First-principles data

According to HSE06+BSE, ordered Rb₀.₅Li₀.₅Cl (space group P4/nmm, #129) (+0.8% uniaxial strain parallel to [001]) has an exciton binding energy (lowest direct state) of 0.886 eV, an energy of the first bright exciton of 5.530 eV and a refractive index at 589 nm including excitonic effects of 1.744. At the DFT (LDA) level, indium antimonide (space group Cmcm, #63) (+3.6% biaxial strain parallel to (010), zero out-of-plane strain) shows a calculated E_g of 0.00 eV. When unstrained InSb (cubic, F-43m) is measured, the band gap is 0.18 eV (300 K). According to AM05, Al₈As₃P₄Sb (space group P3m1, #156) has a heat of formation of -0.39 eV per atom. According to DFT-r2SCAN, L12 CrNi₃ (space group Pm3̄m, #221) (+2% axial strain along [001] at fixed cross-section) has an electronic density of states near the Fermi level (within about 0.2 eV) of 1.085 states/eV per atom, a ⟨v_F⟩ of 2.116 10⁵ m/s, a spin polarization near the Fermi level of 82.54 %, a largest local spin magnetic moment μ_spin of 2.730 μ_B, an energy relative to the unstrained structure of 3.391 meV/atom and an applied uniaxial stress (σ > 0 for tension) of 4.920 GPa. At the DFT-r2SCAN level, perovskite potassium zinc fluoride (space group Pm3̄m, #221) shows an a-axis lattice constant of 4.050 Å, a mass density of 4.036 g/cm³, a mean distance to the closest neighbouring atom of 2.193 Å, a minimum first-shell distance around Zn of 2.025 Å and a d_max from Zn to its first coordination shell of 2.025 Å. Experiment gives it a = 4.05 Å and a density of 4.02 g/cm³ (perovskite). At the PET-OMat-S (machine-learned potential) level, GaIn₂Sb₃ (space group P3m1, #156) shows an elastic modulus C44 of 16.49 GPa, a Poisson's ratio ν_H in the Hill approximation of 0.286, a Vickers hardness (empirical model) of 2.836 GPa, a longitudinal sound velocity v_l (polycrystalline) of 3.422 km/s, a S-wave velocity of the polycrystalline material of 1.875 km/s and a Debye temperature from elastic wave velocities of 191.3 K. At the SevenNet-l3i5 (machine-learned potential) level, Cu₄GeMg₂S₈Si (space group Pm, #6) shows a cell volume per atom of 19.3 Å3/atom. At the DFT-HSE06 level, LaNb₂Ru₃ (space group P4/mmm, #123) (+2.4% biaxial strain parallel to (100), zero out-of-plane strain) shows a softest optical mode frequency at q = 0 (negative if unstable) of 57.65 cm⁻¹.